First-principles data

| compound | space group | system | functional | remark | result | measured |
|---|---|---|---|---|---|---|
| RbCdInI₄Br₂ | C2 | under biaxial strain of +1.5% in the (001) plane, other dimensions fixed | r2SCAN meta-GGA | - | strain energy per atom 1.963 meV per atom; direction-averaged in-plane stress σip (positive for tension) 0.545 GPa | - |
| Ag₃Cu₂NiBi₂ | R3m | - | r2SCAN meta-GGA | - | formation enthalpy 0.25 eV atom⁻¹ | - |
| LaZnGeI | R3̄m | (0001) in-plane biaxial strain of +3.6% | HSE06+D3 | - | strain along the (0001) plane normal -2.115 % | - |
| YGaI₂Cl₂ | P1̄ | (001) in-plane biaxial strain of +1% | r2SCAN+rVV10 | - | first-shell Ga bond distance (max.) 3.288 angstrom; strain along the (001) plane normal -0.851 % | - |
| Cd₂MnReO₆ | Fm3̄m | - | r2SCAN meta-GGA | doubtful | net magnetization 0.26 μB/atom | - |
| LiSc2BiO6 | R3 | -0.75% biaxial strain in the (0001) plane | r2SCAN meta-GGA | - | cell volume per atom 11.9 Å³/atom | - |
| ScS₂ | C2/m | - | MACE-MPA-0 (machine-learned potential) | - | Hill shear modulus 28.62 GPa; E_VRH 75.86 GPa; Poisson's ratio from the Hill-averaged bulk and shear moduli 0.325; longitudinal sound speed in the polycrystalline material 6.046 km s⁻¹; polycrystalline transverse sound velocity 3.076 km s⁻¹; θD^el 378.3 K | - |
| Fe₂Ni₉Sn | P4/mmm | - | rVV10 | - | formation enthalpy -0.08 eV atom⁻¹ | - |
| stannite copper zinc germanium sulfide | I4̄2m | +3% uniaxial deformation along [001] | BLYP | - | median optical excitation energy 4.468 eV | - |
| PbMn₂Cl₆ | P3̄1m | +1% uniaxial deformation along [0001] | DFT (PBEsol) | - | mean lateral strain ε_lat -0.309 % | - |
| Mg₂Hg₂ZnSe₅ | I4̄m2 | - | PET-MAD-S 1.6 (machine-learned potential) | - | lowest zone-center optical phonon frequency (negative if imaginary) 20.53 1/cm | - |
| MoMnIrGe | F4̄3m | +2% [001] uniaxial strain, lateral dimensions fixed | r2SCAN meta-GGA | doubtful | σ (uniaxial, tension positive) 5.802 GPa | - |
| Sr₂Ni₃Ag₄ | Fmmm | - | DFT-LDA | doubtful: it includes the strain energy of another functional's geometry | formation enthalpy -0.02 eV atom⁻¹ | - |
| ordered Sn₁.₅Si₁.₅N₄ | C2 | +1% uniaxial deformation along [001] | HSE06 hybrid DFT | - | calculated min. direct gap 2.958 eV; strain energy per atom 0.630 meV per atom; σ (uniaxial, tension positive) 1.717 GPa | - |
| β-beryllium oxide | - | (100) in-plane biaxial strain of +2% | DD-RSH-CAM | - | onset of the high-absorption region (α ≥ 10/μm) 11.59 eV; R(589 nm) 4.889 %; n(589 nm) 1.568; k (589 nm) 0.000; n(193 nm) 1.631; k (193 nm) 0.000 | unstrained BeO (bromellite (wurtzite type), P63mc): refractive index = 1.719 (at 589 nm) |
| Co4AgRu5 | P4/mmm | -1% uniaxial strain along [100] | SevenNet-0 (machine-learned potential) | - | strain energy per atom 0.494 meV per atom; σ (uniaxial, tension positive) -1.246 GPa | - |
| Mn3NP | Cmcm | spins alternating (100) planes | HSE12 | - | calculated energy gap 0.00 eV | - |
| Au₄Mg₃ | Immm | - | r2SCAN meta-GGA | - | average DOS within approximately ±0.2 eV of the Fermi level 0.264 states/eV per atom | - |
| TiCo₄Pt | F4̄3m | (111) in-plane biaxial strain of -1.5% | DFT-LDA | - | strain energy per atom 6.531 meV per atom; direction-averaged in-plane stress σip (positive for tension) -6.455 GPa | - |
| Ga3AlBSb5 | R3m | - | r2SCAN meta-GGA | - | formation enthalpy -0.02 eV atom⁻¹ | - |
| Pd₃Cu₃Au₂ | Cmmm | under biaxial strain of +2% in the (001) plane, other dimensions fixed | SevenNet-l3i5 (machine-learned potential) | - | strain energy per atom 10.91 meV per atom; direction-averaged in-plane stress σip (positive for tension) 5.589 GPa | - |
| NaNbWO₆ | P4̄2₁m | under biaxial strain of +1% in the (001) plane, other dimensions fixed | DFT (PBEsol) | - | calculated min. direct gap 2.408 eV | - |
| Mg₂HgZnS₄ | R3m | R3m ordering, 30% unlike pairs | r2SCAN meta-GGA | - | formation enthalpy -1.10 eV atom⁻¹ | - |
| Hf₂SnS₅Se | P3m1 | (0001) in-plane biaxial strain of +3% | rev-vdW-DF2 | - | direction-averaged hole mass mh (harmonic mean) 0.389 m_e; direction-averaged in-plane stress σip (positive for tension) 4.168 GPa | - |
| KLaRu₂O₆ | C2/m | - | TASK | - | net magnetization 0.40 μB/atom | - |
| CoAu₂AgIn | P3m1 | - | DFT (PBEsol) | - | formation enthalpy 0.14 eV atom⁻¹ | - |
| ordered Hg₀.₇₅Zn₀.₂₅Se | Amm2 | - | r2SCAN meta-GGA | - | calculated energy gap 0.00 eV | - |
| AlMo2Mn | F-43m | - | AM05 | not the ground state | average DOS within approximately ±0.2 eV of the Fermi level 0.873 states/eV per atom; mean carrier speed at the Fermi energy 2.710 10⁵ m/s; spin polarisation near the Fermi level -40.87 %; largest atomic spin magnetic moment 1.665 Bohr magnetons | - |
| ErCoAlGa | Cmc2₁ | - | PET-OMat-S (machine-learned potential) | - | cell volume per atom 17.2 Å³/atom | - |
| Ba₂BiSb₃S₈ | Cm | - | MACE-MPA-0+D3(BJ) (machine-learned potential) | without LO-TO splitting | maximum zone-center phonon frequency (no LO-TO splitting) 352 1/cm | - |
| Ba₂NiAs₂ | I4/mmm | - | PET-OMat-S (machine-learned potential) | - | cell volume per atom 34.0 Å³/atom | - |
| ZrNb₃Mo₃Al | R3 | - | DFT-LDA | doubtful: the average over energy may be far from the value at the Fermi level itself, and can even change the other way | average DOS within approximately ±0.2 eV of the Fermi level 0.692 states/eV per atom | - |